Calculated properties

* gas-phase dissociative ionization e⁻ + TiCpH3 → TiH3 + Cp⁺ + 2 e⁻: B2GP-PLYP-D3(BJ)//ωB97X-D3(BJ) (remark: not checked against measurements) thermochemical reaction threshold ΔE(0 K) 12.34 eV
* gas-phase dissociative ionization e⁻ + iBu → iPr + CH2⁺ + 2 e⁻, parent molecule: isobutyl radical: B2GP-PLYP-D3(BJ)//ωB97X-D3(BJ) (remark: not checked against measurements) thermochemical reaction threshold ΔE(0 K) 14.27 eV
* dissociative ionization of gaseous SnCl3(OSiH3) to SnCl3⁺ + SiH3O + 2e⁻ by electron impact: r2SCAN-D4//ωB97X-D3(BJ) (remark: not checked against measurements) thermochemical reaction threshold ΔE(0 K) 12.32 eV
* gas-phase dissociative ionization e⁻ + BMe2Et → BMeEt⁺ + CH3 + 2 e⁻: ωB97M-V//ωB97X-D3(BJ) (remark: not checked against measurements) thermochemical reaction threshold ΔE(0 K) 10.28 eV
* gas-phase reaction e + RuCl2(CO)2 → CO⁺ + RuCl2(CO) + 2e: CCSD(T)//ωB97X-D3(BJ) (remark: not checked against measurements) thermochemical reaction threshold ΔE(0 K) 15.60 eV
* the gas-phase ion-pair formation e⁻ + HfCl2Br2 → HfClBr2⁺ + Cl⁻ + e⁻: PBE0-D3(BJ)//ωB97X-D3(BJ) (remark: not checked against measurements) thermochemical reaction threshold ΔE(0 K) 9.27 eV
* polar dissociation of an isolated MoF5 molecule to MoF4⁺ and F⁻ by electron impact: B2GP-PLYP-D3(BJ)//ωB97X-D3(BJ) (remark: not checked against measurements) thermochemical reaction threshold ΔE(0 K) 10.12 eV
* ion-pair production in the gas phase (e + RhF(CO)3 → CO⁺ + RhF(CO)2⁻ + e): ωB97M-V//ωB97X-D3(BJ) (remark: not checked against measurements) thermochemical reaction threshold ΔE(0 K) 13.54 eV
* gas-phase EI fragmentation CF3CH2OH + e⁻ → [CF3CH2]⁺ (rearrangement ion) + OH + 2e⁻, parent molecule: 2,2,2-trifluoroethanol: PBE0-D3(BJ)//ωB97X-D3(BJ) thermochemical reaction threshold ΔE(0 K) 12.86 eV
* GeHI + H⁻ channel of DEA to gaseous GeH2I: r2SCAN-D4//ωB97X-D3(BJ) (remark: not checked against measurements) thermochemical reaction threshold ΔE(0 K) 1.38 eV
* gas-phase dissociative ionization e⁻ + Ru(CO)4(NCMe) → Ru(CO)4⁺ + MeCN + 2 e⁻, NCMe: acetonitrile: PBE0-D3(BJ)//ωB97X-D3(BJ) (remark: not checked against measurements) thermochemical reaction threshold ΔE(0 K) 8.36 eV
* the gas-phase dissociative electron attachment e⁻ + Rh(N2) → Rh⁻ + N2: r2SCAN-D4//ωB97X-D3(BJ) (remark: not checked against measurements; an atom's spin-orbit lowering may be too small) thermochemical reaction threshold ΔE(0 K) 0.02 eV
* gas-phase dissociative electron attachment e⁻ + AlCl2(OtBu) → AlCl(OtBu) + Cl⁻: B2GP-PLYP-D3(BJ)//ωB97X-D3(BJ) (remark: not checked against measurements) thermochemical reaction threshold ΔE(0 K) 1.47 eV
* gas-phase dissociative ionization e⁻ + MoCl2(PMe3)2 → MoCl(PMe3)2⁺ + Cl + 2 e⁻: r2SCAN-D4//ωB97X-D3(BJ) (remark: not checked against measurements; a ground state's spin is unsure) thermochemical reaction threshold ΔE(0 K) 9.69 eV
* gas-phase dissociative electron attachment e⁻ + SbH2(iPr) → SbH(iPr)⁻ + H: r2SCAN-D4//ωB97X-D3(BJ) (remark: not checked against measurements) thermochemical reaction threshold ΔE(0 K) 1.60 eV
* the gas-phase dissociative ionization e⁻ + MoH2Cl2 → MoHCl2⁺ + H + 2 e⁻: ωB97M-V//ωB97X-D3(BJ) (remark: not checked against measurements) thermochemical reaction threshold ΔE(0 K) 11.31 eV
* polar dissociation of an isolated TeOF2 molecule to TeOF⁺ and F⁻ by electron impact: CCSD(T)//ωB97X-D3(BJ) (remark: not checked against measurements) thermochemical reaction threshold ΔE(0 K) 10.12 eV
* MnCl2 + Cl⁻ channel of DEA to gaseous MnCl3: PBE0-D3(BJ)//ωB97X-D3(BJ) (remark: not checked against measurements) thermochemical reaction threshold ΔE(0 K) -1.78 eV
* gas-phase dissociative ionization e⁻ + PtHMe3 → PtMe3 + H⁺ + 2 e⁻: ωB97M-V//ωB97X-D3(BJ) (remark: not checked against measurements) thermochemical reaction threshold ΔE(0 K) 15.77 eV
* the gas-phase ion-pair formation e⁻ + PMe2(OSiMe3) → PMe(OSiMe3)⁺ + CH3⁻ + e⁻: ωB97M-V//ωB97X-D3(BJ) (remark: not checked against measurements) thermochemical reaction threshold ΔE(0 K) 9.75 eV
* the gas-phase dissociative electron attachment e⁻ + CHF2 → CF2⁻ + H: r2SCAN-D4//ωB97X-D3(BJ) (remark: not checked against measurements) thermochemical reaction threshold ΔE(0 K) 2.53 eV
* gas-phase dissociative electron attachment e⁻ + GaMe(NCO) → Ga(NCO) + CH3⁻: ωB97M-V//ωB97X-D3(BJ) (remark: not checked against measurements) thermochemical reaction threshold ΔE(0 K) 0.82 eV
* the gas-phase dissociative ionization e⁻ + SiHClI → SiHI⁺ + Cl + 2 e⁻: r2SCAN-D4//ωB97X-D3(BJ) (remark: not checked against measurements) thermochemical reaction threshold ΔE(0 K) 12.16 eV
* gas-phase dissociative ionization e⁻ + MnCp2 → MnCp + Cp⁺ + 2 e⁻: r2SCAN-D4//ωB97X-D3(BJ) (remark: not checked against measurements; a ground state's spin is unsure) thermochemical reaction threshold ΔE(0 K) 11.11 eV